[r²SCAN] LaCdSi [I4_1md, No. 109], lattice parameters set to LaAgSi values: density of states within about 0.2 eV of the Fermi level = 0.562 states/eV per atom
[vdW-DF-cx] PoGa2S4 [I4/m, No. 87], +3.6% isotropic strain within the (001) plane: volume = 24 Å³ per atom
[r²SCAN] CsRbLu2O4 [P-6m2, No. 187]: volume = 17 Å³ per atom
[GGA-PBEsol] YScP2 [P4/mmm, No. 123]: bulk modulus = 96 GPa
[vdW-DF2] CaSn2 [P-3m1, No. 164]: bulk modulus = 31 GPa
[AM05] ScAuS2 [R-3m, No. 166]: volume = 22 Å³ per atom
[PET-OMAD-S (machine-learned potential)] Al4PAs3 [R3m, No. 160], +2% (0001) biaxial strain, out-of-plane dimension fixed: energy relative to the unstrained cell = 9.316 meV/atom, mean in-plane stress, positive in tension = 3.229 GPa
[MGGAC] KClF6 [R-3, No. 148], [11-20] axis strained uniaxially by +1.5%: theoretical smallest direct gap = 3.663 eV
[mBEEF] Sn2GeSi [P3m1], +1.5% biaxial strain in the (11-20) plane: volume = 28 Å³ per atom
[GGA-PBEsol] IrN2 [P2_1/c, No. 14], [010] axis strained uniaxially by -1.2%: energy relative to the unstrained cell = 3.570 meV/atom, uniaxial stress, positive in tension = -10.66 GPa
[BEEF-vdW] WRuCo2 [P4/mmm, No. 123]: elastic constant C13 = 186.0 GPa, elastic constant C33 = 423.0 GPa, elastic constant C44 = 200.8 GPa, Poisson's ratio (Hill average) = 0.263, longitudinal speed of sound in a polycrystal = 6.052 km/s, transverse speed of sound in a polycrystal = 3.431 km/s
[r²SCAN] CsNa2SbSe3S [Cm]: mean electronic relative permittivity = 3.974, long-wavelength refractive index (mean over directions) = 1.994